Ca2Cu3Ga (space group Cm, no. 8) was studied in optB88-vdW, where its density of electronic states g(E) within roughly 0.2 eV on either side of the Fermi level equals 0.551 states/eV per atom.

Within PBEsol, Zr2N2O (space group I4/mmm) is found to have a second-order elastic constant C33 of 273.2 GPa, a second-order elastic constant C44 of 17.62 GPa, a Poisson's ratio ν_H in the Hill approximation of 0.385, a polycrystalline longitudinal sound velocity of 6.965 km s⁻¹, a shear sound speed (polycrystalline) of 3.008 km s⁻¹ and an elastic Debye temperature θ_D of 389.5 K.

ZrNbTiN3 (space group P-3m1, no. 164) was studied in PBEsol (remark: doubtful), where its phonon-limited in-plane resistivity ρ_ab at room temperature equals 70.07 μΩ cm, its phonon contribution to the c-axis resistivity at room temperature equals 93.50 μΩ cm, its λ_ep equals 0.326 and its average distance an electron travels between collisions at room temperature equals 6.026 nm.

Within LAK, YNiZn4 (space group R3m, no. 160) is found to have a density of electronic states g(E) within roughly 0.2 eV on either side of the Fermi level of 0.498 states/eV per atom.

Within r²SCAN, Ta5NbC4 (space group P4/m, no. 83) (at p = 6 GPa) is found to have a frequency of the lowest Γ-point optical mode (negative values denote imaginary frequencies) of 83.95 cm⁻¹.

Within HSE06, B5N2P2As (space group I-4m2, no. 119) (under uniaxial strain of -3% in the [001] direction) is found to have a computed lowest direct bandgap of 0.934 eV, a strain energy of 11.29 meV atom⁻¹ and a tension-positive uniaxial stress of -12.44 GPa.

Within SevenNet-0 (machine-learned potential), AlPO2S2 (space group P1) is found to have a G_H of 16.59 GPa, a Young's modulus (Voigt–Reuss–Hill average) of 39.90 GPa, a Poisson's ratio ν_H in the Hill approximation of 0.203, a polycrystalline longitudinal sound velocity of 4.548 km s⁻¹, a shear sound speed (polycrystalline) of 2.777 km s⁻¹ and an elastic Debye temperature θ_D of 337.3 K.

Within r²SCAN, Sr2H2O2ClBr (space group P3m1, no. 156) is found to have a frequency of the lowest Γ-point optical mode (negative values denote imaginary frequencies) of 43.22 cm⁻¹.

Within PBEsol+DMFT, VHfCN (space group P4/nmm, no. 129) is found to have a largest long-lived d-shell local moment in the paramagnetic state of 0.216 μB, a maximum instantaneous local moment of a d shell of 1.777 μB and a quasi-particle mass in units of the bare band mass of 1.247.

Within r²SCAN, Ru5Ni (space group P4/mmm, no. 123) (in the unit cell of Fe5Ni) is found to have a mean nearest-neighbour (NN) spacing of 2.473 angstrom and an average Ru-site bond length (12 nearest neighbors) of 2.564 angstrom.

Within PET-MAD-S 1.6 (machine-learned potential), CaGeF4 (space group Amm2, no. 38) is found to have a G_H of 30.91 GPa, a Young's modulus (Voigt–Reuss–Hill average) of 80.41 GPa, a Poisson's ratio ν_H in the Hill approximation of 0.301, a polycrystalline longitudinal sound velocity of 5.438 km s⁻¹, a shear sound speed (polycrystalline) of 2.903 km s⁻¹ and an elastic Debye temperature θ_D of 398.3 K.

In6Sb2SeS3 (space group Amm2, no. 38) was studied in r²SCAN (remark: doubtful: the cell and its end members may not have kept one structure), where its formation energy referenced to the I4/mmm phases of In3SbSe2 and In3SbS2 equals 1.256 meV atom⁻¹.